DFT results

monoclinic Ag6TeS2 (space group C2/c, #15) by r²SCAN → effective electron mass at 2° to the [10−1] direction 0.15 m_e, effective mass of electrons along the crystallographic b axis 0.20 m_e, electron effective mass m_e* at 22° from the (001) normal 0.22 m_e
rhombohedral Ba2Mg6AgAl (space group R-3m, #166) by r²SCAN → compression modulus 32 GPa
orthorhombic WRh2Pt (space group Amm2, #38) by r²SCAN → absorptive part of the interband relative permittivity at 0.5 eV 84, absorptive part of the interband relative permittivity at 0.75 eV 49, absorptive part of the interband relative permittivity at 1 eV 41, absorptive part of the interband relative permittivity at 1.25 eV 38, absorptive part of the interband relative permittivity at 1.5 eV 40, absorptive part of the interband relative permittivity at 2 eV 42
CsAc2PtO5 (space group P4/mbm) by r²SCAN → magnitude of the Pt spin magnetic moment with spin-orbit coupling 0.26 μB
rhombohedral Mg3Rh3Bi (space group R-3m, #166) by r²SCAN → E_form -0.42 eV/atom
FeNiAs4 (space group P2/m) by r²SCAN → number of electrons in occupied 4p states per As atom 3.4, occupied As 4p band center relative to the Fermi level -3.84 eV
trigonal Y2Pt4InAl (space group P-3m1, #164) by r²SCAN → reflectivity for light of wavelength 450 nm 45 %, reflectivity for light of wavelength 550 nm 49 %, reflectivity for light of wavelength 633 nm 56 %, reflectivity for light of wavelength 650 nm 56 %
monoclinic CaPdZn11 (space group C2/m, #12) by r²SCAN → mean Bader charge on calcium atoms 1.37 e, mean Bader charge on palladium atoms -0.83 e, mean Bader charge on zinc atoms -0.05 e